Q: What does r2SCAN+rVV10 give for C₅H₃NO₃S (Pna2₁)?
A: The ΔE_f is -0.1 eV atom⁻¹.

Q: What does r²SCAN give for Sc₄Mg₅Ag (P4/mmm)?
A: The electric field gradient (EFG) V_zz at silver nuclei is -4.50 ×10²¹ V/m² and the (V_xx − V_yy)/V_zz at the Ag site is 0.00.

Q: What does r²SCAN give for LiCeOTe (P4/nmm)?
A: The conduction-band density-of-states effective mass is 7.3 m₀, the effective density of states in the conduction band at 300 K is 4.9e+20 per cm³, the energy separation to the next conduction band of the same spin is 0.00 eV, the DOS effective mass m*_DOS (holes) is 33 m₀, the effective valence band density of states (300 K) is 4.8e+21 per cm³ and the E(VB) − E(VB−1) in the spin channel of the valence-band maximum is 0.00 eV.

Task: estimate the r2SCAN+rVV10 result for SrAgScTe₃ (Cmcm).
Answer: C11 87.4 GPa, C12 32.5 GPa, C13 24.4 GPa, C22 69.4 GPa, C23 25.8 GPa and C33 79.9 GPa

Q: What does r²SCAN give for La₅Rh₄Si₁₀ (P4/mbm)?
A: The avg. Bader charge (La) is 1.46 e, the avg. Bader charge (Rh) is -1.12 e and the avg. Bader charge (Si) is -0.28 e.

Task: estimate the r²SCAN result for GeAs (I4mm).
Answer: hyperbolic window width 0.49 eV and average interband contribution to Im(ε) in the 800–2500 nm range 7.1

Q: What does r2SCAN+rVV10 give for C₁₄H₁₂N₂NiO₄ (P2₁/c)?
A: The number of electrons in occupied 2p states per C atom is 2.7, the centroid of the occupied C 2p PDOS (E_VBM = 0) is -5.58 eV, the number of electrons in occupied 2p states per O atom is 4.5 and the centroid of the occupied O 2p PDOS (E_VBM = 0) is -5.43 eV.

Task: estimate the r2SCAN+U result for Na₃MoF₇ (Cm).
Answer: CBM effective mass 9.50 m₀

Q: What does r2SCAN+rVV10 give for the 121Sb Mössbauer spectrum of RbSrSb (Pnma)?
A: The isomer shift at Sb nuclei (InSb standard) is 1.36 mm/s, the quadrupole coupling eQV_zz at the Sb site is -0.97 mm/s, the electric field gradient (EFG) V_zz at antimony nuclei is 2.20 ×10²¹ V/m² and the (V_xx − V_yy)/V_zz at the Sb site is 0.13.

Task: estimate the r²SCAN result for Y₂PtCu₄Ga₃ (P4̄m2).
Answer: ΔE_f -0.5 eV atom⁻¹

Q: What does r²SCAN give for Ba₂Pd₃AgIn₄ (P4̄m2)?
A: The number of electrons in occupied 5p states per Ba atom is 6.0, the occupied Ba 5p band centre relative to E_F is -13.72 eV, the number of electrons in occupied 4d states per Pd atom is 9.4, the occupied Pd 4d band centre relative to E_F is -2.87 eV, the number of electrons in occupied 4d states per Ag atom is 9.8 and the occupied Ag 4d band centre relative to E_F is -5.22 eV.

Q: What does r²SCAN give for Cu₆TaO₈ (I422)?
A: The size of the spin moment per copper atom with spin-orbit interaction included is 0.44 μB.

Q: What does HSE give for Ba₂LaCu₂NbO₈ (I4/mcm)?
A: The largest magnitude of the magnetisation integrated over one Cu-centred atomic sphere is 0.68 μB.

Q: What does r²SCAN give for Zr₂CuZn₆ (P3̄m1)?
A: The volume is 16 Å3/atom.

Q: What does r²SCAN give for ScTiIn₂ (P4/mmm)?
A: The Sc 3d PDOS at E_F (states/eV/Sc atom) is 0.39, the Ti 3d PDOS at E_F (states/eV/Ti atom) is 0.31, the In 5s PDOS at E_F (states/eV/In atom) is 0.011 and the In 5p PDOS at E_F (states/eV/In atom) is 0.11.

Q: What does r²SCAN give for Sr₂Ga₃Si (Fmmm)?
A: The ħω_p is 2.42 eV, the rms Fermi velocity ⟨v_F²⟩^(1/2) is 4.82 ×10⁵ m/s, the product of resistivity and mean free path is 43.4 ×10⁻¹⁶ Ω m², the minimum plasma frequency is 2.01 eV, the maximum Drude plasma frequency is 2.66 eV and the ρ_0λ along the best axis is 38.6 ×10⁻¹⁶ Ω m².

Task: estimate the r²SCAN result for brannerite-type CuV₂O₆ (C2/m).
Answer: avg. spin mag. moment per Cu (own + induced) 1 μB

Q: What does r²SCAN give for Y₃Cu₂Ge₃ (Cmcm)?
A: The number of electrons in occupied 4p states per Ge atom is 3.2 and the occupied Ge 4p band centre relative to E_F is -2.88 eV.

Q: What does r²SCAN give for YScPd2 (P4/mmm)?
A: The C_abs/V of a small sphere in water (400–700 nm) is 32 μm²/μm³ and the C_abs/V of a small sphere in water (700–1350 nm) is 7.3 μm²/μm³.

Q: What does r²SCAN give for Ti3Ta (Pmm2)?
A: The number of electrons in occupied 3d states per Ti atom is 2.9, the occupied Ti 3d band centre relative to E_F is -1.35 eV, the number of electrons in occupied 5d states per Ta atom is 4.2 and the occupied Ta 5d band centre relative to E_F is -1.83 eV.

Q: What does r2SCAN+rVV10 give for LaAuS₂ (C2/m)?
A: The bulk-to-shear modulus ratio is 3.80, the longitudinal speed of sound is 3.11 km s⁻¹, the S-wave velocity V_S is 1.37 km s⁻¹, the average sound velocity is 1.55 km s⁻¹, the Debye temperature T_D is 153 K and the minimum phonon thermal conductivity is 0.36 W/mK.

Task: estimate the r2SCAN+rVV10 result for C₈H₅BrN₄ (P2₁/c).
Answer: average atomic basin volume of carbon from Bader analysis 8.5 Å³, average atomic basin volume of hydrogen from Bader analysis 5.9 Å³, average atomic basin volume of nitrogen from Bader analysis 15.2 Å³ and average atomic basin volume of bromine from Bader analysis 36.4 Å³

Task: estimate the r²SCAN result for CaIr₂Si₂ (P4/nmm) (remark: metallic, and in good metals electrons carry most of the heat).
Answer: bulk-to-shear modulus ratio 2.97, longitudinal speed of sound 5.01 km s⁻¹, S-wave velocity V_S 2.41 km s⁻¹, average sound velocity 2.71 km s⁻¹, Debye temperature T_D 316 K and minimum phonon thermal conductivity 0.84 W/mK

Task: estimate the r2SCAN+U result for NiSeO₂ (P1).
Answer: conduction-band density-of-states effective mass 8.0 m₀, effective density of states in the conduction band at 300 K 5.7e+20 per cm³, energy separation to the next conduction band of the same spin 0.25 eV, effective mass (holes) 2.4 m₀, DOS effective mass m*_DOS (holes) 4.9 m₀ and effective valence band density of states (300 K) 2.8e+20 per cm³

Q: What does r²SCAN give for Hf₂ON₂ (P1)?
A: The C11 is 384 GPa, the C12 is 152 GPa, the C13 is 150 GPa, the C22 is 373 GPa, the C23 is 151 GPa and the C33 is 362 GPa.

Task: estimate the r2SCAN+rVV10 result for Rb₅AmO₄ (Pmmn).
Answer: CBM effective mass 0.61 m₀

Task: estimate the r2SCAN+rVV10 result for CsK₂PdO₂ (Pnnm).
Answer: number of electrons in occupied 5p states per Cs atom 5.9, centroid of the occupied Cs 5p PDOS (E_VBM = 0) -9.42 eV, number of electrons in occupied 3p states per K atom 5.9, centroid of the occupied K 3p PDOS (E_VBM = 0) -14.06 eV, number of electrons in occupied 4d states per Pd atom 8.8 and centroid of the occupied Pd 4d PDOS (E_VBM = 0) -2.43 eV

Q: What does r²SCAN give for Mg₆Zn₆In (Immm)?
A: The d_NN(Zn–Zn) is 2.63 Å, the Mg–Zn nearest-neighbor distance is 2.82 Å and the Mg–In nearest-neighbor distance is 3.08 Å.

Task: estimate the r²SCAN result for Al₆Am₄O₁₂Te (I4̄3m).
Answer: O quadrupolar coupling constant C_Q (absolute value) 1.48 MHz, position of the highest-frequency peak in the oxygen NQR spectrum 0.437 MHz and electric field gradient (EFG) V_zz at tellurium nuclei 0.00 ×10²¹ V/m²

Task: estimate the HSE result for Ru2O3F3 (R-3).
Answer: calculated lowest direct bandgap 1.33 eV

Task: estimate the r²SCAN result for PbS (Pm3̄m).
Answer: number of electrons in occupied 6s states per Pb atom 1.9, occupied Pb 6s band centre relative to E_F -7.38 eV, number of electrons in occupied 6p states per Pb atom 1.5, number of electrons in occupied 3p states per S atom 4.7 and occupied S 3p band centre relative to E_F -1.90 eV

Task: estimate the r²SCAN result for AgZnIrF6 (P-31c).
Answer: electron effective mass in the ab plane 0.53 m₀ and electron effective mass along the c axis 0.54 m₀